| compound | system | theory | result |
|---|---|---|---|
| isolated Tc⁰–W⁰ atom pair | best candidate found for the electronic ground state | scalar-relativistic r2SCAN | energy difference ΔE between the second-lowest and lowest electronic configurations found at a separation of 0.8 Å 0.08 eV; energy difference ΔE between the second-lowest and lowest electronic configurations found at a separation of 0.9 Å 0.31 eV; energy difference ΔE between the second-lowest and lowest electronic configurations found at a separation of 1 Å 0.34 eV; energy difference ΔE between the second-lowest and lowest electronic configurations found at a separation of 1.1 Å 0.19 eV; energy difference ΔE between the second-lowest and lowest electronic configurations found at a separation of 1.2 Å 0.01 eV; energy difference ΔE between the second-lowest and lowest electronic configurations found at a separation of 1.3 Å 0.26 eV |
| an isolated pair of neutral Mn and W atoms | lowest electronic state found | scalar-relativistic r2SCAN | energy difference ΔE between the second-lowest and lowest electronic configurations found at a separation of 1.4 Å 0.37 eV; energy difference ΔE between the second-lowest and lowest electronic configurations found at a separation of 1.5 Å 0.25 eV; energy difference ΔE between the second-lowest and lowest electronic configurations found at a separation of 1.6 Å 0.19 eV; energy difference ΔE between the second-lowest and lowest electronic configurations found at a separation of 1.8 Å 0.46 eV; energy difference ΔE between the second-lowest and lowest electronic configurations found at a separation of 2 Å 0.45 eV |
| an isolated pair of neutral Li and Cd atoms | lowest electronic state found | scalar-relativistic r2SCAN | energy difference ΔE between the second-lowest and lowest electronic configurations found at a separation of 1 Å 0.81 eV; energy difference ΔE between the second-lowest and lowest electronic configurations found at a separation of 1.1 Å 0.69 eV; energy difference ΔE between the second-lowest and lowest electronic configurations found at a separation of 1.2 Å 0.61 eV; energy difference ΔE between the second-lowest and lowest electronic configurations found at a separation of 1.3 Å 0.53 eV; energy difference ΔE between the second-lowest and lowest electronic configurations found at a separation of 1.4 Å 0.46 eV; energy difference ΔE between the second-lowest and lowest electronic configurations found at a separation of 1.5 Å 0.37 eV |
| isolated Cr⁰–Sb⁰ atom pair | best candidate found for the electronic ground state | scalar-relativistic r2SCAN | energy difference ΔE between the second-lowest and lowest electronic configurations found at a separation of 1.8 Å 0.79 eV; energy difference ΔE between the second-lowest and lowest electronic configurations found at a separation of 2.2 Å 0.86 eV; energy difference ΔE between the second-lowest and lowest electronic configurations found at a separation of 2.4 Å 0.66 eV |